Simulation summary

When P vacancy in MgHgSi2P4 in I-4 (in the growth that favours it most) is calculated with r2SCAN with HSE06 band edges (remark: further charges may be stable), the E_form at the VBM (q = +3) is 1.05 eV, the E_form at the VBM (q = +2) is 1.40 eV, the E_form at the VBM (q = +1) is 1.70 eV, the E_form at the VBM (q = 0) is 2.55 eV, the E_form at the VBM (q = -1) is 3.54 eV and the E_form at the VBM (q = -2) is 5.75 eV.
When the (110) face of Ca₂BiFeO₆ (calcium bismuth iron oxide) in C2/m (top layer a half-occupied layer of Bi, then O) is calculated with r2SCAN+U, the site-projected magnetic moment of the outermost Fe atoms is 3.23 μ_B.
When a vacancy–aluminum defect pair (v_Zn–Al_Zn) in indium gallium zinc oxide in P2/m (ordered alloy structure) is calculated with DFT-HSE06 (remark: the host may rearrange around Al_Zn–v_Zn(+2); a lower state of Al_Zn–v_Zn(+2) may be missing; the host may rearrange around v_Zn(+1); a lower state of v_Zn(+1) may be missing), the Eb for (Al_Zn–v_Zn)⁺² formed from Al_Zn⁺¹ + v_Zn⁺¹ (positive if bound) is 0.14 eV.
We ran DFT-r2SCAN on the (111) face of Sc-Mg-Co compound ScMgCo₄ in F-43m (top layer a half-occupied layer of Co, then Mg) and found that its E_vac − EF is 3.35 eV.
We ran DFT-r2SCAN on dicopper tin trisulfide in Cc and found that its N(EF) with SOC is 0.005 per eV per atom.
We ran r2SCAN+U on a random solid solution of CaVScO₄ in P2₁/c and found that its ΔHf is -3.28 eV/atom.
We ran DFT-HSE06 on interstitial Ti in La2Ti2O7 in P21 and found that its (+4/+3) defect level above the top of the valence band is 3.56 eV, its (+4/+3) defect level below the bottom of the conduction band is 1.01 eV, its (+3/+2) defect level above the top of the valence band is 4.13 eV and its (+3/+2) defect level below the bottom of the conduction band is 0.43 eV.
We ran DFT-HSE06 on a barium atom occupying a cesium lattice site in CsNaTe (cesium sodium telluride) in P4/nmm and found that its (+1/0) defect level above the top of the valence band is 2.84 eV and its (+1/0) defect level below the bottom of the conduction band is 0.06 eV.
When the (210) surface of In3AlSb4 in P-43m (ending in Sb over 2 In, from the bulk band edges) is calculated with r2SCAN+rVV10, the electron affinity (EA) is 3.86 eV.
We ran DFT-r2SCAN on the (001) face of Sr₃Pt₄Si₂ (strontium platinum silicide) in C2/m (top layer Pt, then SrSi) and found that its surface energy σ is 0.88 J m-2.
When a (100)-oriented La₄PtTe₂S surface in P2/m (top layer a half-occupied layer of TeS, then La) is calculated with r2SCAN+rVV10, the Te surface-atom displacement along the outward normal, referenced to the slab center is 0.02 angstrom and the S surface-atom displacement along the outward normal, referenced to the slab center is -0.30 angstrom.
When a magnesium atom occupying a gallium lattice site in digallium trisulfide in Imm2 is calculated with DD-RSH-CAM (remark: further charges may be stable), the (+1/-1) defect level above the top of the valence band is 0.93 eV and the (+1/-1) defect level below the bottom of the conduction band is 2.22 eV.
We ran r2SCAN+rVV10 with HSE06 band edges on a nitrogen atom occupying a sulfur lattice site in Ba₂TiS₄ (barium titanium sulfide) in P2₁/m (4f site at (-0.01, 0.01, 0.72), at the chemical potential limit giving the lowest defect formation energy) and found that its E_form at the VBM (q = +3) is 2.56 eV, its E_form at the VBM (q = +2) is 1.96 eV, its E_form at the VBM (q = +1) is 2.17 eV, its E_form at the VBM (q = 0) is 3.33 eV and its E_form at the VBM (q = -1) is 4.22 eV.
When a carbon atom occupying an arsenic lattice site in B₂AsP in P-4m2 is calculated with DFT-HSE06, the (0/-1) defect level above the top of the valence band is 0.06 eV and the (0/-1) defect level below the bottom of the conduction band is 1.75 eV.
We ran DFT-HSE06 on a vacancy–arsenic defect pair (v_Te–As_Te) in cubic cadmium(II) telluride (remark: the host may rearrange around As_Te–v_Te(-1)) and found that its metastable (0/-1) defect level above the top of the valence band is 0.85 eV and its metastable (0/-1) defect level below the bottom of the conduction band is 0.66 eV.
When Be on B's site in LiBO2 in I-42d is calculated with r2SCAN with HSE06 band edges, the zero-phonon line (ZPL) for electron capture at q = 0 is 7.24 eV, the relaxation energy for electron capture in charge state 0 is 1.55 eV, the avg. phonon energy (e⁻ capture at q = 0) is 108 meV, the Huang–Rhys factor S (lower bound, electron capture, q = 0) is 14.4, the classical barrier height Eb for radiationless electron capture at defect charge 0 is 5.20 eV and the emission peak energy for radiative electron capture in charge state 0 is 5.69 eV.
We ran DFT-HSE06 on a tantalum–aluminum defect pair (Ta_Hf–Al_Hf) in ferroelectric orthorhombic hafnium dioxide (remark: some electrons of Al_Hf–Ta_Hf(-8) may be the host's own; Al_Hf–Ta_Hf(-8) may not be converged; some electrons of Ta_Hf(-5) may be the host's own; Ta_Hf(-5) may not be converged) and found that its Eb for (Al_Hf–Ta_Hf)⁻⁸ formed from Al_Hf⁻¹ + Ta_Hf⁻⁵ + 2 e⁻ (positive if bound) is -0.05 eV.
We ran r2SCAN+rVV10 on a (001)-oriented Hg₂SnS₂Br₂ surface in P2₁/c (top layer S, then Hg, Hg (out of HgBr₂) and S, from the bulk band edges) and found that its electron affinity (EA) is 3.91 eV.
We ran r2SCAN+rVV10 with HSE06 band edges on a selenium antisite on the germanium site in ordered GeTe₀.₅Se₀.₅ in Pm (1b site (0.46, 0.5, 0.47), under growth conditions most favorable to the defect) (remark: further charges may be stable) and found that its E_form at the VBM (q = 0) is 0.85 eV.
We ran r2SCAN with HSE06 band edges on a zinc atom occupying an indium lattice site in YMgInS₄ (yttrium magnesium indium sulfide) in Imma (growth conditions most conducive to defect formation) and found that its formation energy (EF = Eg/2) is 1.20 eV.
We ran r2SCAN+rVV10 on a random alloy of ZrS1.744O0.256 in P-3m1 and found that its ΔHf is -2.00 eV/atom.
We ran DFT-r2SCAN on the (0001) surface of calcite CaCO3 in R-3c (ending in half a plane of Ca over CO3) and found that its scalar surface stress ½ Tr f (positive if tensile) is 0.7 N/m.
We ran r2SCAN+rVV10 on Hf₂TiTe₆ (hafnium titanium telluride) in C2/m and found that its ΔHf is -0.91 eV/atom.
When an oxygen self-interstitial in cubic barium metastannate is calculated with DFT-HSE06, the luminescence band width at 300 K for capture of an electron by the defect with charge +1 is 0.81 eV.
We ran r2SCAN with HSE06 band edges on a missing antimony atom in half-Heusler TbPtSb (growth conditions most conducive to defect formation) (remark: further charges may be stable) and found that its E_form at the VBM (q = +2) is 3.31 eV, its E_form at the VBM (q = +1) is 2.79 eV, its E_form at the VBM (q = 0) is 2.97 eV and its E_form at the VBM (q = -3) is 5.86 eV.
When an oxygen atom occupying a nitrogen lattice site in In₂(CN₂)₃ in R-3c (Δμ from equilibrium with the host's decomposition products) is calculated with r2SCAN with HSE06 band edges (remark: further charges may be stable), the formation energy (EF = Eg/2) is 1.00 eV.
We ran DFT-r2SCAN on a random solid solution of (Lu₀.₆₅Bi₀.₃₅)₂Sn₂O₇ in Fd-3m and found that its average volume per atom is 12.9 Å³ per atom.
We ran r2SCAN+rVV10 on NiS2 in R-3m and found that its shortest Ni–S distance is 2.24 angstrom.
When the (001) face of CaCuAuSi₂ (calcium copper gold silicide) in I-4m2 (top layer a half-occupied layer of Ca, then Si) is calculated with DFT-r2SCAN, the Ca surface-atom displacement along the outward normal, referenced to the slab center is -0.27 angstrom.
When the (011) face of Ti-W compound TiW in Amm2 (top layer a half-occupied layer of Ti, then Ti and 2 W and, on the other side, top layer a half-occupied layer of Ti, then TiW) is calculated with DFT-r2SCAN, the surface energy γ̄ (mean of top and bottom surfaces) is 2.71 J m-2 and the half the trace of the mean surface stress tensor (tensile positive) is 2.7 N/m.
When Li on Hg's site in HgBeS2 in Pna21 is calculated with DD-RSH-CAM, the (+1/-1) defect level above the top of the valence band is 0.78 eV and the (+1/-1) defect level below the bottom of the conduction band is 2.17 eV.
When an oxygen atom occupying a nitrogen lattice site in B1 aluminium nitride (growth conditions most conducive to defect formation) is calculated with r2SCAN with HSE06 band edges, the E_form at the VBM (q = +1) is -2.15 eV and the E_form at the VBM (q = -1) is 9.38 eV.